Simulation summary

LDA+U predicts that monoclinic HgZn3S2Se2 (C2, monoclinic) (remark: doubtful: it includes the strain energy of another functional's geometry) has a mixing energy relative to Hg2SSe and Zn2SSe in the I-42d structure of 8.994 meV/atom.